PBEsol gives the SnSiO$_4$ (100) surface [Pmn2$_1$, orthorhombic] (4.4 Å thin film) an electron affinity of 6.82 eV.
r2SCAN predicts that a 2D sheet of GaSe [C2/m, monoclinic] (3L) has an electron affinity of 3.75 eV. When GaSe (phase not stated) is measured, the electron affinity is 3.35 eV.
PBE+D4 predicts that the (110) surface of In2O3 [C2/m] (12.7 Å film) has an electron affinity of 4.96 eV. As measured, In2O3 (Ia-3) has an electron affinity of 4.5 eV.
PBE predicts that the In$_3$PSb$_2$ (11$\bar{2}$0) surface [P3m1, trigonal] (6.7 Å thin film) has an electron affinity of 4.30 eV.
r2SCAN+D3(BJ) predicts that the GaAlN$_2$ (11$\bar{2}$0) surface [P3m1, trigonal] (9.5 Å thin film) has an electron affinity of 3.34 eV.
r2SCAN gives the LiAgTa$_2$Te$_6$ (010) surface [C2/m, monoclinic] (7.3 Å thin film) an electron affinity of 4.87 eV.
r2SCAN predicts that the ScAlN$_2$ (110) surface [P4/mmm, tetragonal] (4.3 Å thin film) has an electron affinity of 2.13 eV.
LDA predicts that a 2D sheet of PtS$_2$ [P$\bar{3}$m1, trigonal] (2L) has an electron affinity of 4.95 eV.
PBE+D3(BJ) gives a sheet of VPt2Se6 [C2/m] (2 layers) an electron affinity of 4.78 eV.
r2SCAN gives the α-AgGaO$_2$ (11$\bar{2}$0) surface [R$\bar{3}$m, rhombohedral] (4.5 Å thin film) an electron affinity of 4.21 eV.
PBEsol gives the (0001) surface of Y2O3 [R-3c] (10.1 Å film) an electron affinity of 1.15 eV. In the lab, Y2O3 (Ia-3) shows an electron affinity of 1.84 eV.
HSE06@PBE predicts that a sheet of InS [R3m] (2 layers) has an electron affinity of 4.48 eV.
LAK predicts that a (110) film of YScInN3 (about 10 Å thick, with La for the outermost Y) has an electron affinity of 2.21 eV.
RPBE+D3 predicts that the α-Li$_3$Sb (0001) surface (12.5 Å thin film) has an electron affinity of 2.20 eV. Experimentally, Li3Sb (hexagonal, P63/mmc) has an electron affinity of 2.9 eV (n-type).
PBEsol gives a neutral Se vacancy (site 2 of 3) in a sheet of Ge4SSe3 (32-atom cell) an electron affinity of 3.70 eV.
RPBE predicts that a 2D sheet of CdI2-type SnSe$_2$ (4L) has an electron affinity of 5.14 eV. Experimentally, SnSe2 (P-3m1) has an electron affinity of 5.18 eV (n-type).